Simulation summary

The W-La pair (W<sub>Hf</sub>–La<sub>Hf</sub>) in m-HfO<sub>2</sub> (q = -2, S = 3/2, approximately C1 symmetry) was studied in HSE06 hybrid DFT, where its sum of Hf atomic spin populations equals 0.10 electrons, its sum of La atomic spin populations equals 0.01 electrons, its sum of O atomic spin populations equals 0.65 electrons and its sum of W atomic spin populations equals 2.24 electrons.